Simulation summary

HSE06 gives Zr4InSnN2 (P-6m2) a stiffness matrix element C33 of 245.7 GPa, a stiffness matrix element C44 of 94.00 GPa, a Poisson's ratio (Hill) of 0.266, a polycrystalline longitudinal sound velocity of 5.849 km s⁻¹, a v<sub>t</sub> (polycrystal) of 3.301 km s⁻¹ and a θ<sub>D</sub> from the mean sound velocity of 423.6 K.
GGA-PBEsol predicts that LaY5Al4 (P4/mmm) has a stiffness matrix element C33 of 65.87 GPa, a stiffness matrix element C44 of 56.30 GPa, a Poisson's ratio (Hill) of 0.235, a polycrystalline longitudinal sound velocity of 4.609 km s⁻¹, a v<sub>t</sub> (polycrystal) of 2.714 km s⁻¹ and a θ<sub>D</sub> from the mean sound velocity of 307.4 K.
GGA-PBEsol predicts that AgIn2BiS2 (I-4m2) has a stiffness matrix element C33 of 55.18 GPa, a stiffness matrix element C44 of 12.20 GPa, a Poisson's ratio (Hill) of 0.395, a polycrystalline longitudinal sound velocity of 3.302 km s⁻¹, a v<sub>t</sub> (polycrystal) of 1.376 km s⁻¹ and a θ<sub>D</sub> from the mean sound velocity of 152.4 K.
GGA-PBEsol gives Ti<sub>2</sub>RhPtAl<sub>2</sub> (P-6m2) a stiffness matrix element C33 of 261.2 GPa, a stiffness matrix element C44 of 20.49 GPa, a Poisson's ratio (Hill) of 0.374, a polycrystalline longitudinal sound velocity of 5.294 km s⁻¹, a v<sub>t</sub> (polycrystal) of 2.377 km s⁻¹ and a θ<sub>D</sub> from the mean sound velocity of 326.0 K.
GGA-PBEsol predicts that Mg<sub>3</sub>Sc<sub>4</sub>Ru (P4/mmm) has a stiffness matrix element C33 of 63.17 GPa, a stiffness matrix element C44 of 52.56 GPa, a Poisson's ratio (Hill) of 0.266, a polycrystalline longitudinal sound velocity of 5.547 km s⁻¹, a v<sub>t</sub> (polycrystal) of 3.131 km s⁻¹ and a θ<sub>D</sub> from the mean sound velocity of 374.6 K.
GGA-PBEsol gives HfScInAl (I4/mmm) a stiffness matrix element C33 of 141.2 GPa, a stiffness matrix element C44 of 76.28 GPa, a Poisson's ratio (Hill) of 0.275, a polycrystalline longitudinal sound velocity of 4.570 km s⁻¹, a v<sub>t</sub> (polycrystal) of 2.546 km s⁻¹ and a θ<sub>D</sub> from the mean sound velocity of 312.1 K.
GGA-PBEsol gives RbLiZrF<sub>6</sub> (P312) a stiffness matrix element C33 of 33.16 GPa, a stiffness matrix element C44 of 11.71 GPa, a Poisson's ratio (Hill) of 0.303, a polycrystalline longitudinal sound velocity of 3.507 km s⁻¹, a v<sub>t</sub> (polycrystal) of 1.865 km s⁻¹ and a θ<sub>D</sub> from the mean sound velocity of 240.4 K.
GGA-PBEsol predicts that MgZnGeSe<sub>4</sub> (I-4) has a stiffness matrix element C33 of 51.95 GPa, a stiffness matrix element C44 of 28.42 GPa, a highest Γ-point phonon frequency of the simulation cell of 293.2 cm^-1, a Poisson's ratio (Hill) of 0.270, a polycrystalline longitudinal sound velocity of 3.718 km s⁻¹ and a v<sub>t</sub> (polycrystal) of 2.086 km s⁻¹.
rVV10 gives Pt5S3Se5Te2 (P3m1) a stiffness matrix element C33 of 35.75 GPa, a stiffness matrix element C44 of 15.86 GPa and a Poisson's ratio (Hill) of 0.283.
GGA-PBEsol predicts that Cd<sub>3</sub>Al<sub>2</sub>Se<sub>6</sub> (R3) has a stiffness matrix element C33 of 74.19 GPa, a stiffness matrix element C44 of 14.68 GPa, a highest Γ-point phonon frequency of the simulation cell of 350.7 cm^-1, a Poisson's ratio (Hill) of 0.309, a polycrystalline longitudinal sound velocity of 3.369 km s⁻¹ and a v<sub>t</sub> (polycrystal) of 1.772 km s⁻¹.
GGA-PBEsol predicts that AgCu<sub>6</sub>Si (P-6m2) has a stiffness matrix element C33 of 260.6 GPa, a stiffness matrix element C44 of 40.76 GPa, a Poisson's ratio (Hill) of 0.360, a polycrystalline longitudinal sound velocity of 5.065 km s⁻¹, a v<sub>t</sub> (polycrystal) of 2.369 km s⁻¹ and a θ<sub>D</sub> from the mean sound velocity of 345.7 K.
GGA-PBEsol predicts that CsInCdBr<sub>6</sub> (P312) has a stiffness matrix element C33 of 14.80 GPa, a stiffness matrix element C44 of 5.13 GPa, a Poisson's ratio (Hill) of 0.338, a polycrystalline longitudinal sound velocity of 2.248 km s⁻¹, a v<sub>t</sub> (polycrystal) of 1.113 km s⁻¹ and a θ<sub>D</sub> from the mean sound velocity of 110.3 K.
HSE06+D3(BJ) predicts that RaGa2Br6 (R3) has a stiffness matrix element C33 of 19.95 GPa, a stiffness matrix element C44 of 5.03 GPa and a Poisson's ratio (Hill) of 0.355.
optB88-vdW predicts that ZrWS<sub>3</sub>Se (P3m1) has a stiffness matrix element C33 of 49.07 GPa, a stiffness matrix element C44 of 15.83 GPa and a Poisson's ratio (Hill) of 0.210.
GGA-PBEsol gives Ra<sub>2</sub>SrHf<sub>2</sub>O<sub>7</sub> (I4/mmm) a stiffness matrix element C33 of 208.9 GPa, a stiffness matrix element C44 of 44.12 GPa, a Poisson's ratio (Hill) of 0.279, a polycrystalline longitudinal sound velocity of 4.930 km s⁻¹, a v<sub>t</sub> (polycrystal) of 2.728 km s⁻¹ and a θ<sub>D</sub> from the mean sound velocity of 360.7 K.
GGA-PBEsol predicts that Zr<sub>4</sub>InAl (P-6m2) has a stiffness matrix element C33 of 206.8 GPa, a stiffness matrix element C44 of 52.56 GPa, a Poisson's ratio (Hill) of 0.292, a polycrystalline longitudinal sound velocity of 5.166 km s⁻¹, a v<sub>t</sub> (polycrystal) of 2.800 km s⁻¹ and a θ<sub>D</sub> from the mean sound velocity of 338.1 K.